crystal & case & functional & remark & in-plane stress σ along the 4.65 Å cell vector (bulk reference at the same strain, + tensile, − compressive) [GPa] & yy component of the bulk stress tensor at equal strain (x along the 4.65 Å cell vector, z along the film normal, positive for tension) [GPa] & magnitude of σ$_{xy}$ in the identically strained bulk (x along the 4.65 Å cell edge, y in-plane) [GPa] & surface stress component parallel to the 4.65 Å lattice vector (positive = tensile) [N/m] & surface stress τ transverse to the 4.65 Å unit-cell edge (τ > 0 tensile) [N/m] & abs. shear surface stress (along the 4.65 Å cell axis) [N/m] \\
\hline
a free-standing (101) film of 6 cation layers cut from rutile (P42/mnm) SnO2 & at -2% biaxial strain, bare & r2SCAN+rVV10 & not checked against measurements & -6.34 & -7.95 & 0.00 & 3.53 & 3.54 & 0.00 \\